DFT results

According to ωB97M-V/SMD//B3LYP-D4, Ge–Ge bond cleavage by water in the Ge cluster model GeH2(GeH3)-GeH3 in the aqueous phase (no additional explicit H2O molecules, 1 mol/L etchant, direct route without an adduct) (remark: this method missed its lab check) has a Gibbs energy of the reactant complex relative to the separated reactants (25 °C) of 11.3 kJ/mol, a Gibbs energy of the transition state relative to the separated reactants (Ge-O forms, Ge-Ge breaks and H transfer, 25 °C) of 197.8 kJ/mol and a Gibbs energy of the product complex relative to the separated reactants (25 °C) of 31.2 kJ/mol.

According to DFT (r2SCAN), the Al_Si–O_C complex in 4H-silicon carbide (#186) (4H polytype, charge -1, on the Si site with 4 C at 1.88 to 1.89 Å and the C site with 4 Si at 1.88 to 1.90 Å, atom: O with 2 Si at 1.71 to 1.75 Å and 1 Al at 1.91 Å, part of the defect) has a Bader charge of O (ground state) of -1.74 e.

At the PBEsol on HSE06 geometries level, Ga on Al's site next to N on O's site in α-Al2O3 (R-3c) (charge 0, spin 1/2, about C1 symmetry) shows a net spin on all the Al atoms of 0.03 electrons, a net spin on all the Ga atoms of 0.00 electrons, a net spin on all the N atoms of 0.73 electrons and a net spin on all the O atoms of 0.23 electrons.

According to r2SCAN+rVV10//rev-vdW-DF2, AlH(CH3)2 adsorbed on Al-terminated γ-TiAl(110) precovered with 4.4 N(CH3)2 per nm² (surface cell area 1.37 nm²) (remark: the same calculation in rev-vdW-DF2 missed its lab check on clean surfaces; the layer rearranges into a higher form than its reference, and a lower one may exist; an adsorbed state may be short-lived; the slab's lower magnetic state isn't used) has an adsorption energy (negative if bound) of -1.04 eV and a change in adsorption energy from the clean surface (positive if weaker) of 0.77 eV.

According to r2SCAN+rVV10, the reaction Br* + H* → HBr(g) (recombinative desorption) at two neighbouring top atoms (Si-Br and Si-H) on Si(111) with all other surface sites terminated by H (1.15 nm² supercell) (remark: the saddle covers only part of the step) has a change in the cell's outward dipole (at the transition state, from the surface before the step) of -0.30 e Å, a Hirshfeld charge of the reacting H atom (at the transition state) of -0.03 e and a Hirshfeld charge of the reacting Br atom (at the transition state) of -0.16 e.

According to LAK with a full core hole on r2SCAN geometries, an O atom (neighbours In at 2.05 Å (which has 6 O), In at 2.09 Å (5 O), In at 2.13 Å (6 O), In at 2.45 Å (6 O)) in a-InZnO (In:Zn = 2:1) (melt-quench model no. 3, without defects, 1 eV smearing, energy calibration from the experimental ZnO peak position) (remark: such values missed their lab check; a learned potential made the glass) has an onset of the O K-edge absorption (where the cross-section reaches 0.25 Mb) of 531.65 eV, a centroid of the O K-edge absorption (over 528 to 548 eV) of 538.51 eV, a peak energy of the O K-edge absorption (1st of 3 peaks) of 533.7 eV, a peak energy of the O K-edge absorption (2nd of 3 peaks) of 537.3 eV and a peak energy of the O K-edge absorption (3rd of 3 peaks) of 539.2 eV.

At the ωB97M-V//r2SCAN+rVV10 level, the reaction OH* + H* → H2O(g) (recombinative desorption) at an adatom and the nearest rest atom (N-H and Al-OH) on 2×2-reconstructed AlN(0001) with N adatoms and H termination outside the reaction site (1.00 nm² surface cell) (remark: r2SCAN+rVV10 missed its lab check on barriers; the saddle may be that of another motion) shows an activation barrier of 2.91 eV.

According to rev-vdW-DF2//r2SCAN+rVV10, a neutral As atom on C's site in diamond(111) covered with H (0.88 nm² surface cell) (remark: r2SCAN+rVV10 missed its lab check; a carrier lies partly on the slab's underside; its electronic state is in doubt) has a segregation energy from the eighth atomic layer to the second atomic layer (negative if favourable) of -1.67 eV, a segregation energy from the eighth atomic layer to the third atomic layer (negative if favourable) of -0.62 eV, a segregation energy from the eighth atomic layer to the fourth atomic layer (negative if favourable) of -0.18 eV and a segregation energy from the eighth atomic layer to the top atomic layer, with that site's H gone to the gas as ½ H2 (negative if favourable) of -5.92 eV.

At the DFT (r2SCAN) level, an O atom (bonded to 4 Zn; 2.47 Å from the defect) at an O vacancy holding one H (charge -1; as H on metal; the missing O was bonded to 2 In and 1 Zn; nearest metals Zn at 1.9 Å, In at 2.1 Å, In at 2.2 Å, Zn at 2.6 Å and Zn at 2.9 Å) in a-InZnO (In:Zn = 1:3) (remark: such values missed their lab check; a learned potential made the glass; it may ionize in a larger cell; metals trap two of the electrons, and in HSE06 such forms are almost never as stable as charge +1; the sign means little, as η is near 1) shows a quadrupole coupling C_Q of ¹⁷O of 2.51 MHz and a field-gradient asymmetry η of 0.98.

According to r2SCAN on HSE06 geometries, C on B's site next to Mg on B's site in h-BN (P63/mmc) (at the measured lattice, charge +1, spin 1/2, about C1 symmetry, nucleus: Mg with 4 N at 1.94 to 2.14 Å, part of the defect, 1.97 Å from the atom with the most spin) has a quadrupole coupling eQVzz/h of ²⁵Mg of -8.32 MHz and a net spin on the atom (in its Voronoi cell) of 0.002 electrons.

According to LAK on r2SCAN geometries, an In atom (bonded to 5 O; to 6 O without the defect; 2.51 Å from the defect) at an O vacancy holding one H (charge +1; as H on metal; the missing O was bonded to 3 In; nearest metals In at 2.1 Å, In at 2.3 Å, In at 2.5 Å, In at 3.1 Å and In at 3.2 Å) in amorphous In-Ga-Zn-O (In:Ga:Zn = 4:1:1) (remark: such values missed their lab check, which had only other elements; a learned potential made the glass) has a quadrupole coupling C_Q of ¹¹⁵In of 101 MHz.

According to DFT (r2SCAN), an O atom (bonded to 3 In and 1 Ga; 3.95 Å from the defect) at an O vacancy holding one H (charge +1; as H on metal; the missing O was bonded to 2 In and 2 Ga; nearest metals Ga at 2.1 Å, In at 2.2 Å, Ga at 2.4 Å, In at 2.9 Å and In at 3.4 Å) in a-InGaO (In:Ga = 1:1) (remark: such values missed their lab check; a learned potential made the glass; the structure isn't a minimum in HSE06) has a quadrupole coupling C_Q of ¹⁷O of -2.26 MHz and a field-gradient asymmetry η of 0.56.

According to HISS + one-dimensional multiphonon theory with HSE06 coupling, Sn_Mg in B1 magnesium oxide (μ_tot(q = +2) = 0 μB, μ_tot(q = +1) = 1 μB) (remark: one charge is never the lowest (negative U); from an extrapolated curve; near or past the s-wave limit, so it only shows fast capture; such values missed their lab check badly, and real capture can be far faster) has a direct multiphonon capture cross-section at 300 K (electron capture at charge +2) of 2.2e-12 cm².

At the DFT (r2SCAN) level, interfacial Co at coincident Cu(111)/Mo(110) (most stable site, one solute atom per 1.11 nm², matched at 10:8 surface cells, rotated by 5.3°, Mo strained by 0.3% and -1.7%) (remark: an idealized interface, with no sites tried inside the Mo) shows a shortest Co-Cu distance from the solute of 2.38 Å, a shortest Co-Mo distance from the solute of 2.57 Å, a Bader charge of the Co solute of 0.03 e, a Hirshfeld magnetic moment of the Co solute of 1.73 μB and a Voronoi volume of the Co solute of 12.2 Å³.

According to HSE06 ΔSCF on r2SCAN geometries, an In atom (with a share of the trapped electrons; neighbours O at 2.12, 2.15, 2.23 and 2.42 Å; nearest metal In at 2.95 Å; 1.82 Å from the defect) at an O vacancy with one H 3.4 Å away (charge -1; as H on metal; the missing O was bonded to 2 In, 1 Ga and 1 Zn; the metals nearest to the vacant site are In at 1.5 Å, In at 1.8 Å, In at 2.6 Å, In at 2.8 Å and Ga at 3.4 Å) in amorphous In-Ga-Zn-O (In:Ga:Zn = 2:3:1) (remark: not checked against measurements; a learned potential made the glass; metals trap two of the electrons, and in HSE06 such forms are almost never as stable as charge +1; without the cell's charged background, about 0.2 eV higher per unit of positive charge) has a core-level In 3d binding-energy shift (relative to its element's mean in the defect-free film) of 0.22 eV.

At the r2SCAN ΔSCF level, an O atom (bonded to 2 Hf at 2.05 to 2.17 Å and 2 W at 2.08 to 2.34 Å; 2.4 Å from the defect's centre; 1.8 Å into the monoclinic HfO2(010) from the electrode's outer plane) at interstitial H (1.3 Å outside the electrode's outer plane) in a stack of W(110)/monoclinic HfO2(010)/W(110) with an excess of 5.6 O atoms nm⁻² (remark: atoms' shifts narrowly missed their lab check; one small model of the interface; the shift's zero is unsure by a few tenths of an eV) shows a core-level O 1s binding-energy shift (relative to the mean line 3 to 5.5 Å from the metal in the monoclinic HfO2(010) without the defect) of 0.01 eV.